wurtzite GaN, pair made of Ga-site Li and Ga-site Si (Li(Ga)–Si(Ga)), charge 0, spin 1/2, about Cs symmetry, nucleus: Li with 3 N at 1.95 to 2.02 Å, part of the defect, 2.47 Å from the atom with the most spin
functional: PBEsol on HSE06 geometries
⁷Li Fermi contact coupling A_iso: -2.65 MHz
anisotropic ⁷Li hyperfine constant b (A∥ = a + 2b): 1.47 MHz
quadrupole coupling constant χ(⁷Li): -0.32 MHz
spin-up minus spin-down electron count in the atom's Voronoi cell: 0.017 electrons

α-quartz SiO2 (P3221), B on Si's site next to interstitial Li, charge +1, spin 1/2, about C1 symmetry, nucleus: Li with 4 O at 1.90 to 2.07 Å, part of the defect, 1.9 Å from the atom with the most spin
functional: DD-PBE0 on HSE06 geometries
⁷Li Fermi contact coupling A_iso: -3.96 MHz
anisotropic ⁷Li hyperfine constant b (A∥ = a + 2b): 3.35 MHz
quadrupole coupling constant χ(⁷Li): 0.14 MHz
spin-up minus spin-down electron count in the atom's Voronoi cell: 0.000 electrons

wurtzite ZnO (P63mc), Li on Zn's site next to a vacancy of O, charge 0, spin 1/2, about Cs symmetry, nucleus: Li with 3 O at 1.88 Å, part of the defect, 3.56 Å from the atom with the most spin
functional: HSE06
remark: this charge is never the stable one
⁷Li Fermi contact coupling A_iso: 1.76 MHz
anisotropic ⁷Li hyperfine constant b (A∥ = a + 2b): 1.01 MHz
quadrupole coupling constant χ(⁷Li): -0.41 MHz
asymmetry parameter of the electric-field-gradient (EFG) tensor: 0.11
spin-up minus spin-down electron count in the atom's Voronoi cell: 0.050 electrons
spin-up minus spin-down p occupation in the atom's PAW sphere: 0.001 electrons

m-HfO2, pair made of O-site C and an interstitial Li atom (C(O)–Li(i)), charge 0, spin 1/2, on the O site with 4 Hf at a mean 2.20 Å, about C1 symmetry, nucleus: Li with 4 O at 1.83 to 2.16 Å, 1 C at 2.09 Å and 2 Hf at 2.44 to 2.55 Å, part of the defect, 2.09 Å from the atom with the most spin
functional: r2SCAN on HSE06 geometries
⁷Li Fermi contact coupling A_iso: -5.63 MHz
anisotropic ⁷Li hyperfine constant b (A∥ = a + 2b): 1.65 MHz
quadrupole coupling constant χ(⁷Li): 0.16 MHz
spin-up minus spin-down electron count in the atom's Voronoi cell: -0.002 electrons